Simulation summary

Calculations on cryolite-type sodium yttrium chloride with r2SCAN+rVV10 shifted to the HSE06 gap yield a refractive index at long wavelengths of 1.67, an electronic permittivity of 2.79, a refractive index at 589 nm of 1.69, a birefringence at long wavelengths of 0.007, a birefringence at 589 nm of 0.008 and a Abbe number of 43.
Calculations on CsSrDyBr6 (P-31c) with r2SCAN+rVV10 shifted to the HSE06 gap yield a refractive index at long wavelengths of 1.69, an electronic permittivity of 2.86, a refractive index at 589 nm of 1.72, a birefringence at long wavelengths of 0.006, a birefringence at 589 nm of 0.006 and a Abbe number of 33.
With r2SCAN+rVV10 shifted to the HSE06 gap, we obtain for As2BaS4 (P1) a refractive index at long wavelengths of 2.46, an electronic permittivity of 6.05, a refractive index at 589 nm of 2.64, a birefringence at long wavelengths of 0.303, a birefringence at 589 nm of 0.371 and an onset of direct absorption at 1 per μm of 2.92 eV.
With r2SCAN shifted to the HSE06 gap, we obtain for NaCr3V2Se8 (C2/m) a refractive index at long wavelengths of 3.58, an electronic permittivity of 12.8, a refractive index at 589 nm of 3.40, a birefringence at long wavelengths of 0.167, a birefringence at 589 nm of 0.654 and an onset of direct absorption at 1 per μm of 0.68 eV.
Calculations on BiPd2SbSc2 (Pm) with r2SCAN shifted to the HSE06 gap yield a refractive index at long wavelengths of 4.23, an electronic permittivity of 17.9, a refractive index at 589 nm of 4.46, a birefringence at long wavelengths of 0.003, a birefringence at 589 nm of 0.012 and an onset of direct absorption at 1 per μm of 1.09 eV.
Calculations on BaBiAtO6 (P312) with r2SCAN shifted to the HSE06 gap with spin–orbit coupling yield a refractive index at long wavelengths of 2.17, an electronic permittivity of 4.70, a refractive index at 589 nm of 2.31, a birefringence at long wavelengths of 0.172, a birefringence at 589 nm of 0.225 and a Abbe number of 8.5.
Calculations on S4SnTe (P2/m) with r2SCAN+rVV10 shifted to the HSE06 gap yield a refractive index at long wavelengths of 3.37, an electronic permittivity of 11.4, a refractive index at 589 nm of 4.17, a birefringence at long wavelengths of 0.428, a birefringence at 589 nm of 1.199 and an onset of direct absorption at 1 per μm of 1.68 eV.
With r2SCAN shifted to the HSE06 gap, we obtain for CaN4SrTi2 (P4mm) a refractive index at long wavelengths of 2.60, an electronic permittivity of 6.76, a refractive index at 589 nm of 2.93, a birefringence at long wavelengths of 0.075, a birefringence at 589 nm of 0.177 and an onset of direct absorption at 1 per μm of 1.94 eV.